DFT results

compound & symmetry & case & functional & remark & heat of formation [eV/atom] \\
\hline
Pt2SSe3 & P3m1 & - & LDA & - & -0.4 \\
ZrMoSe2Te2 & - & sheet & PBEsol & - & -0.6 \\
Mg5S3Se2 & R3m & - & LDA & - & -1.4 \\
SnC2O6 & C2 & - & vdW-DF-cx & doubtful: it includes the strain energy of another functional's geometry & -1.2 \\
HfTi3Si4 & P21/m & P21/m order with 30% unlike pairs & RPBE & doubtful: it includes the strain energy of another functional's geometry & -0.7 \\
HgZn2In & F-43m & - & PBEsol & - & 0.2 \\
Hg6Se3TeS2 & P2 & - & r2SCAN & - & -0.2 \\
ZnSiSb2 & R3m & - & r2SCAN+rVV10 & - & 0.1 \\